{"formula": "In7 P6 Sb1", "sg": "R3m", "xc": "B3LYP", "computed occupied-unoccupied gap [eV]": 0.141}
{"formula": "β-gallium selenide", "case": "Ge(Se), 1 of 16 replaced", "xc": "HSEsol", "computed occupied-unoccupied gap [eV]": 0.726}
{"formula": "2H-molybdenum ditelluride", "case": "Sn(Mo), 1 of 8 replaced", "xc": "HISS", "computed occupied-unoccupied gap [eV]": 0.000, "total spin moment per cell [μ_B]": 0.000, "max. atomic spin moment ms [μ_B]": 1.257}
{"formula": "As3 In6 P2 Sb1", "sg": "C2", "case": "neutral In(As) (site 3 of 3), 36-atom host supercell", "xc": "DFT-PBEsol", "computed occupied-unoccupied gap [eV]": 0.000}
{"formula": "Sb4Te3", "sg": "R-3m", "case": "Mn substituting for Sb (site 4 of 4), 12.5% Mn", "xc": "PBE0", "remark": "doubtful: the moment doesn't fit the electron count, so bands are partly filled on this k-mesh", "computed occupied-unoccupied gap [eV]": 0.000, "total spin moment per cell [μ_B]": 4.125, "max. atomic spin moment ms [μ_B]": 4.384}
{"formula": "ordered Cs0.5K0.5CdSb", "sg": "P-3m1", "case": "neutral Sb(Cd), 24-atom host supercell", "xc": "DFT (LDA)", "remark": "doubtful: the moment doesn't fit the electron count, so bands are partly filled on this k-mesh", "computed occupied-unoccupied gap [eV]": 0.000}
{"formula": "vanadium diselenide (VSe2)", "case": "As(Se) in a sheet, 1 of 24 replaced", "xc": "DFT (LDA)", "remark": "doubtful: the moment doesn't fit the electron count, so bands are partly filled on this k-mesh", "computed occupied-unoccupied gap [eV]": 0.000}
{"formula": "ordered HgS0.5Se0.5", "sg": "I-42d", "case": "neutral V(Hg), 32-atom host supercell", "xc": "AM05", "computed occupied-unoccupied gap [eV]": 0.000}